Ba2 S3 Sr1 in P-3m1 by PBEsol+D3(BJ) → computed largest gap near E_F 2.082 eV, computed energy separation between the highest filled and lowest empty states 2.082 eV
HgAlSCl in P3m1 by HISS+SOC → computed minimum direct band gap 2.614 eV, harmonic mean of the directional hole effective masses 0.554 mₑ
Br6 Cd1 Cs1 Y1 in P312, neutral Br self-interstitial, 27-atom simulation cell by DFT-r2SCAN → largest atomic shift in the host crystal 1.122 Å
dithallium oxide in R-3m, nanosheet, thickness of 4 layers by PET-MAD-S 1.6+D3(BJ) (machine-learned potential) → cleaving energy 0.36 J/m2
Co1 Ir1 Mn6 in P-6m2 by DFT-PBEsol → density of states within about 0.4 eV of the Fermi energy 1.095 states/eV per atom
Pd2 Se3 Sn1(0001) surface in P-3m1, thickness t = 15.0 Å by r²SCAN+SOC (remark: doubtful: it includes the strain energy of another functional's geometry) → surface energy per unit area 0.28 J/m2
Ag3F8 in P21/c by DFT (LDA) → density of states within about 0.4 eV of the Fermi energy 0.369 states/eV per atom
SrZnBi2 in I4/mmm, neutral Sr vacancy, 32-atom cell by DFT-r2SCAN → average outward displacement of the defect's nearest neighbors -0.055 Å, largest atomic shift in the host crystal 0.181 Å
Ge5 Ni1 Pt4 Ti5 in Cm, neutral Ti vacancy (site 3 of 5), 45-atom simulation cell by DFT-r2SCAN → average outward displacement of the defect's nearest neighbors -0.041 Å, largest atomic shift in the host crystal 0.053 Å
Ge1 Rh2 Si1 Sr1 in Cmme, Al atom occupying a Si lattice site, 1 out of 6 by PBEsol+DMFT → highest long-lived on-site d-electron moment in the paramagnetic (PM) phase 0.034 μ_B, largest instantaneous d-shell magnetic moment 1.134 μ_B
Bi1 S3 Sc1(100) surface in P21/m, thickness t = 6.1 Å by DFT-r2SCAN → surface energy per unit area 0.38 J/m2
B1 Co2 La1 P1 in I4mm, K atom occupying a La lattice site, 1 out of 5 by DFT-HSE06 (remark: doubtful: it includes the strain energy of another functional's geometry) → substitution energy 2.88 eV
Ag1 Ca2, thin film exposing the (10-10) face, around 7 angstroms thick, outermost calcium swapped out for lanthanum by optB86b-vdW → density of states within about 0.2 eV of the Fermi energy 1.331 states/eV per atom
Ca1 La3 Se4 in Pm-3m, neutral antisite Ca on the Se sublattice (next to 6 La), 32-atom simulation cell by DFT-HSE06 → density of states within about 0.4 eV of the Fermi energy 0.372 states/eV per atom
Mg1 S1 Se2 Zn2(11-20) surface in P3m1, thickness t = 4.0 Å by DFT-PBEsol → surface energy per unit area 0.36 J/m2
Br1 Cl4 Na5 in C2/m by PBEsol+D3(BJ) (remark: doubtful: it includes the strain energy of another functional's geometry) → heat of formation -1.91 eV atom⁻¹